First-principles data

compound & case & method & remark & highest energy on the proposed pathway, relative to the vapour-phase reactant [eV] \\
\hline
reaction Ir(C2H4)2(Cp)* → Ir(C2H4)(Cp)* + C2H4* on Ir(111) precovered with 1.2 (Cp) per nm² & surface cell area 1.61 nm² & RPBE//rev-vdW-DF2 & no saddle was found on the path & 2.14 \\
splitting of surface-bound HCOOH into surface-bound COOH and H on the ruthenium (10-15) surface already carrying 1.8 cyclopentadienyl ligands per square nanometer & surface cell area 1.69 nm² & rev-vdW-DF2 & this method missed its lab check on clean surfaces' barriers; any barrier to entering the layer is left out; no saddle, as the path falls straight to the products & -1.16 \\